Calculated properties

Q: What does PBEsol give for AlB in R-3m?
A: The elastic stiffness constant C13 is 47.96 GPa, the elastic stiffness constant C33 is 248.9 GPa, the elastic stiffness constant C44 is 51.01 GPa, the Poisson's ratio νH in the Hill approximation is 0.230, the polycrystalline longitudinal sound velocity is 9.533 km s⁻¹ and the transverse acoustic velocity vT in polycrystalline form is 5.644 km s⁻¹.

Q: What does v2-sregTM give for Pb5SSe2Te2 in I4mm?
A: The theoretical min. direct gap is 0.703 eV.

Q: What does HSE06 give for LaMoN3 in Ama2?
A: The density is 5.710 g/cc, the average nearest-neighbor distance ⟨dNN⟩ is 1.966 Å, the lattice constant a is 3.944 Å, the b-axis lattice constant is 14.25 Å, the c-axis lattice parameter is 5.731 Å and the average distance from the La site to its 6 nearest neighbors is 2.538 Å.

Task: estimate the SCAN result for Sc3SiTe2 in Immm (remark: doubtful: it includes the strain energy of another functional's geometry).
Answer: formation enthalpy -1.1 eV/atom

Task: estimate the r2SCAN result for ordered Cd0.2Zn0.8S in R3m (remark: without LO-TO splitting).
Answer: ω_max(Γ) 346 1/cm

Q: What does PBEsol give for GeHfO3 in P2_1/m?
A: The theoretical Eg is 2.4 eV.

Q: What does B3PW91 give for MgPbCdZnTe4 in P2/m (at the lattice parameters of MgPbCdSnTe4)?
A: The theoretical min. direct gap is 1.473 eV.

Task: estimate the r²SCAN+D3(BJ) result for Bi2ZrO5 in Cmc2_1 (remark: doubtful: it includes the strain energy of another functional's geometry).
Answer: formation enthalpy -2.1 eV/atom

Task: estimate the AM05 result for L12 TiNi3 in Pm-3m.
Answer: theoretical Eg 0.0 eV

Task: estimate the PBEsol result for Ag2Sc2S3Se in C2 (+2% biaxial strain in (001), no Poisson relaxation).
Answer: wavenumber of the lowest-lying optical phonon at the Brillouin zone centre (negative if imaginary) 31.12 1/cm, direction-averaged optical dielectric constant 6.967 and directionally averaged long-wavelength refractive index 2.639

Q: What does r2SCAN give for CuAgB2S2Se2 in C2 (+0.8% isotropic strain within the (010) plane)?
A: The volume is 17 Å³ per atom.

Q: What does BEEF-vdW give for MoCo in P4/mmm (-2% isotropic strain within the (001) plane)?
A: The density of states within about 0.2 eV of the Fermi energy is 0.656 states/eV per atom, the Fermi-surface average of vF is 5.429 10⁵ m/s, the E(ε) − E(0) is 15.04 meV per atom and the average in-plane stress (tensile positive) is -9.343 GPa.

Task: estimate the PBEsol result for KTaO3 in Pm-3m (remark: doubtful: two programs disagree under PBEsol).
Answer: wavenumber of the lowest-lying optical phonon at the Brillouin zone centre (negative if imaginary) 49.64 1/cm

Q: What does r²SCAN+D3(BJ)-ATM give for Ba4BiCl5 in Immm?
A: The wavenumber of the lowest-lying optical phonon at the Brillouin zone centre (negative if imaginary) is 35.10 1/cm, the direction-averaged optical dielectric constant is 3.916 and the directionally averaged long-wavelength refractive index is 1.979.

Task: estimate the WC result for In4N2PAs in P3m1.
Answer: density of states within about 0.2 eV of the Fermi energy 0.111 states/eV per atom

Q: What does PBEsol give for ZrVAs2 in P63mc (remark: not the ground state)?
A: The total magnetic moment per atom is 0.2 μB/atom.